Calculated properties

Mg-Ir-Al compound MgIrAl<sub>2</sub> (Cmcm, #63) by r²SCAN → bulk modulus B 96 GPa
lanthanum nickel silicide (LaNi<sub>2</sub>Si<sub>3</sub>) (I4/mmm, #139) by r²SCAN → bulk modulus B 122 GPa
devitrite (Na<sub>2</sub>Ca<sub>3</sub>Si<sub>6</sub>O<sub>16</sub>) by r²SCAN → bulk modulus B 73 GPa
thulium platinum arsenide (TmPtAs) (P6<sub>3</sub>/mmc, #194) by r²SCAN → bulk modulus B 128 GPa